Crystal, Space group, System, Theory, Remark, Result
Al2Sr3Si2(010) surface, No. 71, 7.1 Å film, HSE06 hybrid DFT, -, N(E) within ~0.2 eV of EF 0.470 states/eV per atom
AlAu8, No. 139, -, HSE06 hybrid DFT, -, N(E) within ~0.2 eV of EF 0.253 states/eV per atom
ZnZr2C(001) surface, No. 63, 6.8 Å film, AM05, -, N(E) within ~0.2 eV of EF 0.566 states/eV per atom
Mn4YSi2(100) surface, No. 65, 9.6 Å film, r2SCAN meta-GGA, -, N(E) within ~0.2 eV of EF 0.865 states/eV per atom
Ga3Pd2Ca3Ge, No. 189, -, HSE06 hybrid DFT, doubtful, N(E) within ~0.2 eV of EF 0.288 states/eV per atom
AgCo5Ti4(110) surface, No. 123, 6.3 Å film, r2SCAN+rVV10, -, N(E) within ~0.2 eV of EF 0.788 states/eV per atom
Zr2MgN(11-20) surface, No. 160, 8.2 Å film, r2SCAN+rVV10, -, N(E) within ~0.2 eV of EF 0.747 states/eV per atom
GdVO3, Pnma, "(001) surface, 7.9 Å film", DFT (PBEsol), not the ground state, N(E) within ~0.2 eV of EF 0.584 states/eV per atom; spin polarisation near the Fermi level 47.00 %; largest single-site spin moment (m_max) 6.870 Bohr magnetons
NiPdCaP2(100) surface, No. 119, 8.0 Å film, r2SCAN meta-GGA, -, N(E) within ~0.2 eV of EF 0.405 states/eV per atom
Pd4ScAs2(001) surface, No. 136, 8.0 Å film, HSE06 hybrid DFT, -, N(E) within ~0.2 eV of EF 0.474 states/eV per atom
RuMo4Nb5(101) surface, No. 123, 12.5 Å film, HSE06 hybrid DFT, -, N(E) within ~0.2 eV of EF 0.597 states/eV per atom
LaNiIn, P-62m, -, GAM, -, N(E) within ~0.2 eV of EF 0.855 states/eV per atom
W3B2, P4/mbm, "(101) surface, 9.7 Å film", HSE06 hybrid DFT, -, N(E) within ~0.2 eV of EF 0.422 states/eV per atom
CrV3(110) surface, No. 123, 8.2 Å film, SG4, -, N(E) within ~0.2 eV of EF 1.250 states/eV per atom
SnRh5(010) surface, No. 65, 5.8 Å film, DFT-LDA, -, N(E) within ~0.2 eV of EF 1.572 states/eV per atom
Zn6Cu2Mn, No. 12, -, r2SCAN meta-GGA, not the ground state, N(E) within ~0.2 eV of EF 0.329 states/eV per atom; spin polarisation near the Fermi level -27.98 %; largest single-site spin moment (m_max) 3.862 Bohr magnetons
Ir6Sc2B, No. 225, -, r2SCAN meta-GGA, -, N(E) within ~0.2 eV of EF 0.416 states/eV per atom
Zr5Te4(101) surface, No. 87, 3.6 Å film, r2SCAN meta-GGA, -, N(E) within ~0.2 eV of EF 0.734 states/eV per atom
CoRu4, -, "(0001) slab, about 11 Å thick ({111} on the underlying cubic axes), with Ir for the outermost Ru", DFT (PBEsol), -, N(E) within ~0.2 eV of EF 1.329 states/eV per atom; spin polarisation near the Fermi level 2.35 %; largest single-site spin moment (m_max) 1.418 Bohr magnetons
W3Nb(110) surface, No. 225, 9.0 Å film, MS-PBEl, -, N(E) within ~0.2 eV of EF 0.687 states/eV per atom
Hf4Fe, I4/m, "(100) surface, 7.7 Å film", HISS, -, N(E) within ~0.2 eV of EF 0.521 states/eV per atom; spin polarisation near the Fermi level 36.03 %; largest single-site spin moment (m_max) 2.177 Bohr magnetons
NiNbTi(010) surface, No. 46, 12.1 Å film, HLE17, -, N(E) within ~0.2 eV of EF 1.308 states/eV per atom
Al2IrLa(11-20) surface, No. 160, 10.9 Å film, r2SCAN meta-GGA, -, N(E) within ~0.2 eV of EF 0.520 states/eV per atom
CaAuAs, -, "(11-20) film, about 11 Å thick (on the ordered crystal's own axes)", DFT (PBEsol), -, N(E) within ~0.2 eV of EF 0.317 states/eV per atom
LaRhPdSi2, I-4m2, -, r2SCAN meta-GGA, -, N(E) within ~0.2 eV of EF 0.748 states/eV per atom
ZnTaTiC, -, "(11-20) slab, about 9 Å thick (on the ordered crystal's own axes), with Zr for the outermost Ti", HSE12s+SOC, -, N(E) within ~0.2 eV of EF 0.407 states/eV per atom
Al8Ti(001) surface, No. 139, 3.9 Å film, DFT (PBEsol), doubtful, N(E) within ~0.2 eV of EF 0.613 states/eV per atom
Ti3Nb2C4, C2/m, -, r2SCAN+SOC, -, N(E) within ~0.2 eV of EF 0.332 states/eV per atom
Zn2Ni4Y2La(010) surface, No. 12, 4.1 Å film, DFT (PBEsol), doubtful, N(E) within ~0.2 eV of EF 0.688 states/eV per atom
Au2CaSi2(100) surface, No. 139, 6.5 Å film, r2SCAN meta-GGA, doubtful, N(E) within ~0.2 eV of EF 0.331 states/eV per atom
Pd2Te, I4/mmm, -, HSE06 hybrid DFT, -, N(E) within ~0.2 eV of EF 0.388 states/eV per atom; Fermi velocity averaged over the Fermi surface 9.512 10⁵ m/s
WNbS2Te2, No. 8, "atomically thin sheet, 2 layers", r2SCAN+D3(BJ)-ATM, -, N(E) within ~0.2 eV of EF 0.589 states/eV per atom